compound, case, theory, remark, pre-reaction adsorption energy (negative = favorable) [eV], overall reaction energy (isolated reactants to isolated products) [eV], relative energy of the adsorbed product state (separated reactants = 0) [eV], desorption energy E_des of the volatile product [eV]
(2×1)-reconstructed Si(100) surface with each dimer atom capped by a single Cl, "etch step (*Si)2(*SiCl)Si• + SF6(g) → (*Si)2(*SiCl)SiF + SF5(g) (the dangling bond taking F from SF6), 1.18 nm² slab model", r2SCAN+rVV10, not checked against measurements, -0.23, -1.47, -1.76, 0.29